Computed values

1. Sn2SiGeSe8 (P-1): r²SCAN+rVV10 (remark: doubtful: it includes the strain energy of another functional's geometry) energy relative to the composition-weighted average of SnGeSe4 and SnSiSe4 in their C2/m forms -0.113 meV per atom